Relaxed structures from a DFT study of a free-standing 1.24 nm thick (111) film of Cu (Fm-3m); 6 atomic layers, with 9 Cl atoms/nm² adsorbed in an ordered layer on the top face

They can include metastable forms, forms that only their symmetry keeps from distorting, and reference structures, such as a clean host or a free molecule. Many lattices were held, and may come from another functional.

A film (1 Cl and 12 Cu atoms), relaxed in PBEsol:
13
Lattice="3.7926 2.1896 0 -1.2642 2.1896 0 0 0 25.3" pbc="T T F"
Cu 0.026 1.471 7.506
Cu 1.293 3.66 7.506
Cu 0.022 2.929 9.541
Cu 2.55 2.928 9.543
Cu -1.251 2.195 11.594
Cu 1.274 2.194 11.596
Cu 0.002 1.461 13.659
Cu 2.535 1.465 13.653
Cu 1.279 0.74 15.706
Cu 2.538 2.929 15.733
Cu -0.001 0.008 17.735
Cu 1.289 2.207 17.761
Cl 1.041 0.635 19.715

A film (1 Cl and 12 Cu atoms), relaxed in PBEsol:
13
Lattice="3.7926 2.1896 0 -1.2642 2.1896 0 0 0 25.3" pbc="T T F"
Cu -0.027 1.453 7.521
Cu 2.502 1.453 7.524
Cu 1.232 0.72 9.56
Cu 2.499 2.91 9.559
Cu 1.226 2.175 11.607
Cu 3.754 2.174 11.616
Cu -0.046 1.442 13.676
Cu 2.472 1.439 13.67
Cu 2.464 2.897 15.711
Cu 1.206 0.702 15.765
Cu 3.722 2.177 17.737
Cu 1.178 2.148 17.797
Cl 2.636 1.671 19.734

A film (1 Cl and 12 Cu atoms), relaxed in PBEsol:
13
Lattice="3.7926 2.1896 0 -1.2642 2.1896 0 0 0 25.3" pbc="T T F"
Cu 0.007 1.465 7.509
Cu 2.536 1.465 7.512
Cu -0.002 2.917 9.549
Cu 2.529 2.919 9.545
Cu 1.252 2.183 11.597
Cu 2.514 4.371 11.606
Cu -0.014 1.448 13.664
Cu 2.505 1.447 13.663
Cu 2.507 2.913 15.703
Cu -0.009 2.898 15.752
Cu 3.767 2.211 17.734
Cu 1.239 2.156 17.779
Cl 2.617 1.901 19.741

A film (1 Cl and 12 Cu atoms), relaxed in PBEsol:
13
Lattice="3.7926 2.1896 0 -1.2642 2.1896 0 0 0 25.3" pbc="T T F"
Cu -0.064 1.438 7.526
Cu 2.465 1.439 7.529
Cu 1.202 0.705 9.565
Cu 2.467 2.897 9.564
Cu 1.201 2.167 11.614
Cu 3.727 2.165 11.621
Cu -0.057 1.437 13.68
Cu 2.461 1.434 13.678
Cu 2.465 2.899 15.717
Cu 1.209 0.703 15.768
Cu 3.726 2.187 17.745
Cu 1.185 2.149 17.798
Cl 2.622 1.74 19.745

A film (1 Cl and 12 Cu atoms), relaxed in PBEsol:
13
Lattice="3.7926 2.1896 0 -1.2642 2.1896 0 0 0 25.3" pbc="T T F"
Cu -0.056 1.408 7.531
Cu 1.209 3.597 7.532
Cu -0.058 2.864 9.569
Cu 2.472 2.865 9.567
Cu 1.206 2.135 11.619
Cu 2.468 4.322 11.624
Cu -0.052 1.404 13.683
Cu 1.203 3.595 13.685
Cu 2.472 2.877 15.73
Cu -0.046 2.855 15.767
Cu 1.208 2.111 17.781
Cu 3.726 2.181 17.774
Cl 2.43 2.277 19.77

A film (1 Cl and 12 Cu atoms, net moment 0.1 μB), relaxed in r2SCAN:
13
Lattice="3.7926 2.1896 0 -1.2642 2.1896 0 0 0 25.3" pbc="T T F"
Cu -0.055 1.404 7.494
Cu 1.208 3.593 7.493
Cu -0.053 2.864 9.545
Cu 2.476 2.865 9.543
Cu 1.213 2.136 11.607
Cu 2.476 4.325 11.612
Cu -0.051 1.405 13.684
Cu 1.203 3.593 13.684
Cu 2.469 2.875 15.74
Cu -0.049 2.859 15.781
Cu 1.204 2.118 17.805
Cu 3.721 2.184 17.796
Cl 2.421 2.27 19.849

A film (1 Cl and 12 Cu atoms), relaxed in PBEsol:
13
Lattice="3.7926 2.1896 0 -1.2642 2.1896 0 0 0 25.3" pbc="T T F"
Cu 0.026 1.47 7.519
Cu 1.291 3.66 7.521
Cu 0.023 2.928 9.558
Cu 2.552 2.929 9.558
Cu -1.251 2.193 11.612
Cu 1.28 2.194 11.609
Cu -0.001 1.454 13.667
Cu 1.26 3.642 13.679
Cu -0.026 2.899 15.73
Cu 2.52 2.91 15.744
Cu 1.236 2.168 17.724
Cu 2.501 4.359 17.801
Cl 2.491 4.353 20.037

A film (1 Cl and 12 Cu atoms), relaxed in r2SCAN:
13
Lattice="3.7926 2.1896 0 -1.2642 2.1896 0 0 0 25.3" pbc="T T F"
Cu 0.004 1.457 7.486
Cu 1.268 3.647 7.49
Cu 0.006 2.918 9.537
Cu 2.536 2.919 9.537
Cu -1.26 2.187 11.604
Cu 1.271 2.188 11.6
Cu 0.002 1.456 13.667
Cu 1.264 3.644 13.679
Cu -0.009 2.909 15.737
Cu 2.537 2.92 15.753
Cu 1.261 2.183 17.735
Cu 2.528 4.374 17.829
Cl 2.495 4.355 20.104
